Task: estimate the r²SCAN result for In3Al2As2Bi3 in Imm2 (at the lattice parameters of In3Al2As2Sb3).
Answer: mean nearest-neighbour distance 2.646 angstrom and ⟨d_NN⟩ (Bi site, 4-fold coordination) 2.756 angstrom

Q: What does r²SCAN give for ScAuC2 in Amm2 (on the lattice of ScNiC2)?
A: The mean nearest-neighbour distance is 1.746 angstrom and the ⟨d_NN⟩ (Au site, 4-fold coordination) is 1.919 angstrom.

Q: What does r²SCAN give for Ga2Te5 (digallium pentatelluride) in I4/m (sheared by +2.4% between the [001] and [110] axes)?
A: The mean nearest-neighbour distance is 2.704 angstrom, the minimum first-shell distance around Ga is 2.646 angstrom and the longest Ga–neighbour distance in the first coordination sphere is 2.655 angstrom.

Task: estimate the GGA-PBEsol result for Bi2GaIn in Pmm2 (at the lattice parameters of InGaSb2).
Answer: mean nearest-neighbour distance 3.005 angstrom and ⟨d_NN⟩ (Bi site, 6-fold coordination) 3.048 angstrom

Q: What does r²SCAN give for Al4Ga3Ca in P4/mmm (at the lattice parameters of SrGa3Al4)?
A: The mean nearest-neighbour distance is 2.692 angstrom and the ⟨d_NN⟩ (Ca site, 16-fold coordination) is 3.424 angstrom.

Q: What does HSE give for AuLaSrS3 in Cmcm (at the lattice parameters of SrYAuS3)?
A: The mean nearest-neighbour distance is 2.623 angstrom and the ⟨d_NN⟩ (La site, 6-fold coordination) is 2.870 angstrom.

Task: estimate the GGA-PBEsol result for InFe2Re in Fm-3m (at the lattice parameters of MnFe2In).
Answer: mean nearest-neighbour distance 2.546 angstrom and ⟨d_NN⟩ (Re site, 8-fold coordination) 2.546 angstrom

Task: estimate the r²SCAN result for ZnBeTe2 in P-4m2 (+1.6% [110] uniaxial strain, lateral dimensions fixed).
Answer: mean nearest-neighbour distance 2.532 angstrom, minimum first-shell distance around Te 2.497 angstrom and longest Te–neighbour distance in the first coordination sphere 2.635 angstrom

Q: What does r²SCAN give for Ra2AsI in R-3m (-3% [11-20] uniaxial strain, lateral dimensions fixed)?
A: The mean nearest-neighbour distance is 3.438 angstrom, the minimum first-shell distance around As is 3.323 angstrom and the longest As–neighbour distance in the first coordination sphere is 3.363 angstrom.

Task: estimate the r²SCAN result for Ni3C in R-3c (+2% uniaxial strain along [11-20], other dimensions held).
Answer: mean nearest-neighbour distance 1.872 angstrom, minimum first-shell distance around Ni 1.869 angstrom and longest Ni–neighbour distance in the first coordination sphere 1.881 angstrom

Task: estimate the r²SCAN result for Ta3Mn in Cmmm (on the lattice of W3Mn).
Answer: mean nearest-neighbour distance 2.565 angstrom and avg. 1NN shell distance (Ta site) 2.861 angstrom

Task: estimate the r²SCAN result for alpha-zinc diphosphide in P43212 (sheared by +3% between the [001] and [100] axes).
Answer: mean nearest-neighbour distance 2.232 angstrom, minimum first-shell distance around P 2.168 angstrom and longest P–neighbour distance in the first coordination sphere 2.405 angstrom

Task: estimate the r²SCAN result for Ba2ZnTe2F2 in P-4m2 (+1.12% shear strain between [001] and [100]).
Answer: mean nearest-neighbour distance 2.670 angstrom, minimum first-shell distance around Te 2.692 angstrom and longest Te–neighbour distance in the first coordination sphere 2.704 angstrom

Q: What does r2SCAN+D3(BJ) give for SnAl2MgO6 in P-3m1 (at the lattice parameters of MgGa2SnO6)?
A: The mean nearest-neighbour distance is 1.888 angstrom and the ⟨d_NN⟩ (Al site, 4-fold coordination) is 1.837 angstrom.

Q: What does r²SCAN give for TiWSi3C5 in P3m1 (-2.4% [11-20] uniaxial strain, lateral dimensions fixed) (remark: doubtful: the cells may differ in a second way, such as a distortion that only some of them made, so their differences needn't come from the stated change)?
A: The mean nearest-neighbour distance is 1.899 angstrom, the minimum first-shell distance around Ti is 1.959 angstrom and the longest Ti–neighbour distance in the first coordination sphere is 2.113 angstrom.

Q: What does HSE give for NiWO4 in P2/c (+3% biaxial strain in the (100) plane, other dimensions held) (remark: not the ground state)?
A: The mean nearest-neighbour distance is 1.886 angstrom, the minimum first-shell distance around W is 1.796 angstrom and the longest W–neighbour distance in the first coordination sphere is 2.154 angstrom.

Q: What does r²SCAN give for Al5CuTa2 in P4/mmm (at the lattice parameters of Mo2CuAl5)?
A: The mean nearest-neighbour distance is 2.656 angstrom and the ⟨d_NN⟩ (Ta site, 12-fold coordination) is 2.741 angstrom.

Q: What does r2SCAN+D3(BJ) give for V2S3Se in Pm (at the lattice parameters of Mo2S3Se)?
A: The mean nearest-neighbour distance is 2.372 angstrom and the ⟨d_NN⟩ (V site, 6-fold coordination) is 2.386 angstrom.

Q: What does HSE give for AlGaSc3N5 in I4mm (at the lattice parameters of Sc3InAlN5)?
A: The mean nearest-neighbour distance is 2.150 angstrom and the ⟨d_NN⟩ (Ga site, 6-fold coordination) is 2.234 angstrom.

Q: What does r²SCAN give for HgNa2Se2 in I4/mmm (biaxially strained by +1.6% in the (001) plane, cell otherwise fixed)?
A: The mean nearest-neighbour distance is 2.675 angstrom, the minimum first-shell distance around Na is 3.039 angstrom and the longest Na–neighbour distance in the first coordination sphere is 3.061 angstrom.

Task: estimate the GGA-PBEsol result for Cu2Se (dicopper selenide) in P43212 (at the lattice parameters of Cu2S).
Answer: mean nearest-neighbour distance 2.306 angstrom and ⟨d_NN⟩ (Se site, 6-fold coordination) 2.326 angstrom

Task: estimate the r²SCAN result for Ru5Nb in Cmmm (at the lattice parameters of NbNi5).
Answer: mean nearest-neighbour distance 2.494 angstrom and ⟨d_NN⟩ (Ru site, 12-fold coordination) 2.531 angstrom

Task: estimate the r²SCAN result for GaAl3B2P6 in P3m1 (on the lattice of GaAl3B2As6).
Answer: mean nearest-neighbour distance 2.249 angstrom and avg. 1NN shell distance (P site) 2.340 angstrom

Q: What does r²SCAN give for AuK4Br2Cl in P2/m (at the lattice parameters of Rb4AuBr2Cl)?
A: The mean nearest-neighbour distance is 3.404 angstrom and the ⟨d_NN⟩ (K site, 6-fold coordination) is 3.430 angstrom.